Simulation summary

Q: What does DFT-PBEsol give for tetragonal Ag2MnPbTe4 (I-42m)?
A: The ΔH_f is -0.02 eV atom⁻¹.

Task: estimate the WC result for Cs3Li3Sb2 (R-3m).
Answer: mean atomic volume 38.0 Å^3/atom